Calculated properties

ordered Cd0.5Zn0.5TiO3 (space group No. 146), wavelength: 1550 | at 1550 nm, r²SCAN carried to HSE06's gap by Miller's rule | largest effective nonlinear optical coefficient d_eff under phase matching at 1550 nm: 2.37 pm/V | phase-matched figure of merit d_eff²/n³ at 1550 nm: 0.50 pm²/V² | orientationally averaged second-order non-linear coefficient d for a 1550 nm pump: 7.47 pm/V | d_max (all polarizations parallel, 1550 nm): 16.02 pm/V